Crystal  Symmetry  Functional  Remark  Result
Co7Tm2B3  P6/mmm  r2SCAN meta-GGA  4f moments left out  log moment slope with log volume 1.09; hydrostatic bulk modulus 198 GPa
Fe9HfLa2  R-3m  r2SCAN meta-GGA  -  magnetisation 1.25 T; spin polarisation at Fermi level -46 %
Fe4TiMg  F-43m  r2SCAN meta-GGA  -  log moment slope with log volume 1.19; hydrostatic bulk modulus 107 GPa
AlNiPt2  P4/mmm  r2SCAN meta-GGA  -  site moments (Pt) 0.14 μB; site moments (Ni) 0.69 μB
Ba3Rh4Ga4  I-43m  r2SCAN meta-GGA  -  unscreened plasma energy of free electrons 3.01 eV; lowest plasmon 10.74 eV; plasmonic quality −ε1/ε2 at 633 nm 0.41; sunlight absorbed by an opaque piece 46 %; daylight through a 10 nm film 40 %; mean interband ε2 from 800 to 2500 nm 31
marcasite-type sodium superoxide  -  r2SCAN meta-GGA  -  electrons per atom (filled shells, O 2p) 4.3; band centre from the valence band top (filled shells, O 2p) -4.44 eV
BaOsO3  Pm-3m  r2SCAN meta-GGA  -  permittivity at 633 nm (ε1) 0.44; permittivity at 633 nm (ε2) 0.81
NbHTe2  R3m  r²SCAN+rVV10  -  energy of formation -0.56 eV/atom